First-principles data

| Compound | Symmetry | Method | Magnetization M [μB/atom] |
|---|---|---|---|
| Be$_{3}$Bi$_{2}$P$_{4}$ | P2$_{1}$2$_{1}$2 | r2SCAN+rVV10 | 0.00 |
| MgHf$_{3}$Mo | P3 | r2SCAN meta-GGA | 0.01 |
| B$_{2}$SO$_{6}$ | Ibam | HSE06 hybrid DFT | 0.00 |
| ordered Ba$_{0.4}$Sr$_{0.6}$O | C2/m | r2SCAN meta-GGA | 0.00 |
| Li$_{2}$Si$_{2}$O$_{5}$·10H$_{2}$O | C2 | r2SCAN+rVV10 | 0.00 |
| CdFe$_{2}$OTe$_{3}$ | Pmc2$_{1}$ | r2SCAN meta-GGA | 0.00 |
| Fe$_{11}$CuAl$_{22}$ | P4mm | r2SCAN meta-GGA | 0.00 |
| LiBe$_{4}$P$_{3}$ | R$\bar{3}$m | r2SCAN meta-GGA | 0.00 |